Computed values

Cs5BaTaP4 [Cc]
functional: r2SCAN+rVV10
formation energy per atom: -0.76 eV per atom

Pt5Pd [P4/mmm]
functional: r²SCAN
formation energy per atom: -0.01 eV per atom

elemental thallium (Tl) [P6_3/mmc]
functional: r²SCAN
formation energy per atom: 0.00 eV per atom

MnFe [P-3m1]
functional: r²SCAN
formation energy per atom: 0.18 eV per atom

RuFeMg2As2 [C2/m]
functional: r²SCAN
formation energy per atom: -0.37 eV per atom

Cu2Pt3Mg2 [Cmmm]
functional: r²SCAN
formation energy per atom: -0.50 eV per atom

Nb4SiC2 [Cmcm]
functional: r²SCAN
formation energy per atom: -0.67 eV per atom

Fe2TiB2 [I4/mmm]
functional: r²SCAN
formation energy per atom: -0.51 eV per atom

Rb3Ba2USe6 [C2/m]
functional: r2SCAN+rVV10
formation energy per atom: -1.81 eV per atom

Fr2CuBrCl6 [I4/mmm]
functional: r2SCAN+rVV10
formation energy per atom: -1.28 eV per atom

Sn4Pd2LaBa [Amm2]
functional: r²SCAN
formation energy per atom: -0.80 eV per atom

SnFe2MnN [P4/mmm]
functional: r²SCAN
formation energy per atom: -0.07 eV per atom

CuCaRbF6 [Imma]
functional: r²SCAN
formation energy per atom: -2.87 eV per atom

Pa2NHSe2 [Ibam]
functional: r²SCAN
formation energy per atom: -1.58 eV per atom

Cs3PaF8 [I4/mmm]
functional: r²SCAN
formation energy per atom: -3.64 eV per atom

C3H6CdO6 [C2/c]
functional: r2SCAN+rVV10
formation energy per atom: -1.01 eV per atom

AuNiNbTi [P4mm]
functional: r²SCAN
formation energy per atom: -0.30 eV per atom

BiSrS3 [P2_12_12_1]
functional: r2SCAN+rVV10
formation energy per atom: -1.25 eV per atom

SnTcP2O8 [C2/m]
functional: r²SCAN
formation energy per atom: -2.02 eV per atom

CuFeCs2H6 [P-3m1]
functional: r²SCAN
formation energy per atom: -0.15 eV per atom

PbCdO3 [R-3]
functional: r²SCAN
formation energy per atom: -1.12 eV per atom

Sc3Te [P2_1/m]
functional: r²SCAN
formation energy per atom: -0.60 eV per atom

Ba2PuO10As2 [C2/m]
functional: r²SCAN
formation energy per atom: -2.41 eV per atom

CuLuEuS3 [Cmcm]
functional: r²SCAN
formation energy per atom: -1.90 eV per atom